Q: What does BEEF-vdW on rev-vdW-DF2 geometries give for an ordered monolayer of the thiol C11H22S (R-SH → RS* + ½ H2, R = undec-10-enyl) on bare Cu(111) (5.21 molecules per nm², 2 per cell) (remark: not checked against measurements)?
A: The work function Φ of the uncoated substrate is 4.99 eV.

Task: estimate the optB88-vdW on rev-vdW-DF2 geometries result for an ordered monolayer of the carboxylic acid C12H24O3 (R-COOH → RCOO* + ½ H2, R = 11-hydroxyundecyl) on bare (110)-oriented molybdenum surface (4.77 molecules per square nanometre, with 1 in the computational cell) (remark: not checked against measurements; noisy by about 0.05 eV).
Answer: work function Φ of the uncoated substrate 4.85 eV

Q: What does optB88-vdW on rev-vdW-DF2 geometries give for an ordered monolayer of the carboxylic acid C13H26O2 (R-COOH → RCOO* + ½ H2, R = dodecyl) on bare (111)-oriented silver surface (5.56 molecules per square nanometre, with 2 in the computational cell) (remark: not checked against measurements; noisy by about 0.05 eV)?
A: The work function Φ of the uncoated substrate is 4.79 eV.

Task: estimate the BEEF-vdW on rev-vdW-DF2 geometries result for an ordered monolayer of the thiol C18H38S (R-SH → RS* + ½ H2, R = octadecyl) on bare (111)-oriented gold surface (4.58 molecules per square nanometre, with 1 in the computational cell) (remark: not checked against measurements; without the herringbone reconstruction).
Answer: work function Φ of the uncoated substrate 5.33 eV

Q: What does optB88-vdW on rev-vdW-DF2 geometries give for an ordered monolayer of the alkyne C12H5F17 (R-C≡CH → RCC* + ½ H2, R = 1H,1H,2H,2H-perfluorodecyl) on bare (110)-oriented tungsten surface (2.36 molecules per square nanometre, with 1 in the computational cell) (remark: not checked against measurements; noisy by about 0.05 eV)?
A: The work function Φ of the uncoated substrate is 5.07 eV.